{"compound": "hexagonal Fe₂Mo₃O₈", "space_group": "No. 186", "method": "rVV10", "remark": "in its own antiferromagnetic order", "magnetic moment [μB per atom]": 0.00}
{"compound": "brownmillerite Ca₂Fe₂O₅", "method": "DFT-PBEsol", "remark": "in its own antiferromagnetic order", "magnetic moment [μB per atom]": 0.00}
{"compound": "cubic CeIr₂", "space_group": "No. 227", "method": "AM05", "magnetic moment [μB per atom]": 0.00}
{"compound": "cubic AlV₄S₈", "space_group": "No. 216", "method": "PBE+D3", "magnetic moment [μB per atom]": 0.08}
{"compound": "cubic LaTi₂Al₂₀", "space_group": "No. 227", "method": "RPBE", "magnetic moment [μB per atom]": 0.00}
{"compound": "orthorhombic CsGdCdSe₃", "space_group": "No. 63", "method": "PBE+D3", "remark": "in its own antiferromagnetic order", "magnetic moment [μB per atom]": 0.00}
{"compound": "orthorhombic Cr₃B₄", "space_group": "No. 71", "method": "vdW-DF2", "magnetic moment [μB per atom]": 0.00}
{"compound": "higher manganese silicide Mn₁₅Si₂₆", "method": "RPBE", "magnetic moment [μB per atom]": 0.02}
{"compound": "B2 HfCo", "space_group": "Pm-3m", "method": "revPBE", "magnetic moment [μB per atom]": 0.47}
{"compound": "orthorhombic CrAs", "method": "r2SCAN+D4", "remark": "in its own antiferromagnetic order", "magnetic moment [μB per atom]": 0.00, "experimental value": "CrAs (zincblende, F-43m): saturation moment per atom = 1.5 μB (film, 300 K, epitaxial on GaAs(001), field in plane, SQUID magnetometry)"}
{"compound": "C40 NbSi₂", "method": "vdW-DF3-opt2", "magnetic moment [μB per atom]": 0.00}
{"compound": "CeCu2Si2", "space_group": "I4/mmm", "method": "r2SCANh", "remark": "in its own antiferromagnetic order", "magnetic moment [μB per atom]": 0.00}